{"compound": "CaCuVTe3", "space_group": "P2_1/m", "method": "r2SCAN+rVV10", "number of electrons in occupied 5p states per Te atom": 4.8, "tellurium 5p band centre (filled states only, Fermi level at zero) [eV]": -2.88}